DFT results

When VBO4 (space group P2/c) is calculated with DFT-HSE06, the calculated least direct gap is 4.59 eV.

We ran DFT-HSE06 on Li3ScTiV3Co5Ge5 (space group Cm) and found that its calculated least direct gap is 1.63 eV.

When Sn3Ge (space group C2) is calculated with DFT-r2SCAN, the calculated least direct gap is 0.10 eV.

We ran DFT-HSE06 on Al3BS6 (space group P6_3, no. 173) and found that its calculated least direct gap is 4.10 eV.

We ran DFT-HSE06 on ScSbS3 (space group P2_1/m, no. 11) and found that its calculated least direct gap is 1.78 eV.

When YScGaSbO7 (space group Ima2) is calculated with DFT-HSE06, the calculated least direct gap is 4.57 eV.

When Li2HgSnTe4 (lithium mercury tin telluride) (space group I-42m, no. 121) is calculated with HSE06+D3, the calculated least direct gap is 1.36 eV and the density is 5.76 g/cm³.

We ran DFT-HSE06 on RbIrTaO6 (rubidium iridium tantalum oxide) (space group P4_122, no. 91) and found that its calculated least direct gap is 1.71 eV.

We ran DFT-HSE06 on Sr2AlTa3O11 (strontium aluminum tantalum oxide) (space group R-3c, no. 167) and found that its calculated least direct gap is 5.64 eV.

When LiYMg18Se20 (lithium yttrium magnesium selenide) (space group P3m1, no. 156) is calculated with DFT-HSE06, the calculated least direct gap is 0.91 eV.

When Sr2(NO3)(OH)3 (space group P-62m) is calculated with DFT-HSE06, the calculated least direct gap is 5.25 eV.

When CaLaNb2O3N3 (space group Pm, no. 6) is calculated with DFT-HSE06, the calculated least direct gap is 2.61 eV, the calculated band gap with spin-orbit coupling is 2.61 eV, the density is 5.84 g/cm³ and the energy above competing phases is 36 meV/atom.